We ran BEEF-vdW on ScNb2B6 (space group P6/mmm) (remark: without LO-TO splitting) and found that its maximum zone-center phonon frequency (no LO-TO splitting) is 819 1/cm.
We ran r²SCAN on Sc4Nb3Se (space group Cmmm) (remark: without LO-TO splitting) and found that its maximum zone-center phonon frequency (no LO-TO splitting) is 295 1/cm.
We ran PET-MAD-S 1.6 (machine-learned potential) on Al2NP (space group Pmn2_1) (remark: without LO-TO splitting) and found that its maximum zone-center phonon frequency (no LO-TO splitting) is 635 1/cm.
We ran GGA-PBEsol on MgInF6 (space group Fm-3m) (remark: without LO-TO splitting) and found that its maximum zone-center phonon frequency (no LO-TO splitting) is 557 1/cm.
When ordered Ga0.5Al0.5Sb (space group P2/m) is calculated with r²SCAN (remark: without LO-TO splitting), the maximum zone-center phonon frequency (no LO-TO splitting) is 385 1/cm.
When MgGaTlSe2Te2 (space group C2) (+1.5% shear strain between [001] and [010]) is calculated with r²SCAN (remark: without LO-TO splitting), the maximum zone-center phonon frequency (no LO-TO splitting) is 258 1/cm.
When ordered BaHf0.75Ti0.25O3 (space group Amm2) is calculated with r²SCAN (remark: without LO-TO splitting), the maximum zone-center phonon frequency (no LO-TO splitting) is 728 1/cm.
We ran GGA-PBEsol on Mg4YSc3Ir2 (space group Amm2) (-1.5% biaxial strain in the (010) plane) (remark: without LO-TO splitting) and found that its maximum zone-center phonon frequency (no LO-TO splitting) is 265 1/cm.